{"formula": "a free-standing (111) film of 5 cation layers cut from polar orthorhombic (Pca21) HfO2", "case": "polar axis c, with 3 H2O taken up on each face per 45 Å² cell", "xc": "r2SCAN+rVV10", "remark": "not checked against measurements; sensitive to the arrangement of H", "vacuum-level shift on going from the negatively to the positively polarised face [eV]": -2.10, "shift in bulk-based ionization potential from the bare-slab value (averaged over both surfaces) [eV]": -0.84}
{"formula": "freestanding (011)-oriented Hf₀.₅Zr₀.₅O₂ thin film 6 cation layers thick, cut from the ferroelectric orthorhombic Pca2_1 phase", "case": "P_s along c, interleaved Hf and Zr atomic layers, each surface carrying 3 H₂O and the positive one donating 1 H⁺ to the negative one, counts per 37 Å² cell", "xc": "LDA on r2SCAN+rVV10 geometries", "remark": "not checked against measurements; some molecules are loosely bound and turn easily; sensitive to the arrangement of H", "vacuum-level shift on going from the negatively to the positively polarised face [eV]": -0.37}
{"formula": "a free-standing (101) film of 7 cation layers cut from polar orthorhombic (Pca21) ZrO2", "case": "polar axis c, bare", "xc": "r2SCAN on r2SCAN+rVV10 geometries", "remark": "not checked against measurements; it may have no barrier to the lower form; only metastable", "vacuum-level shift on going from the negatively to the positively polarised face [eV]": -1.42}
{"formula": "unsupported (0001) nanosheet of 2 cation layers taken from the wurtzite polymorph of AlN (P6_3mc)", "case": "(2×2) surface cell of 33 Å², F⁻ added to the positive face and H⁺ to the negative face, 3 of each", "xc": "r2SCAN on r2SCAN+rVV10 geometries", "remark": "not checked against measurements; sensitive to the arrangement of H", "vacuum-level shift on going from the negatively to the positively polarised face [eV]": 4.43}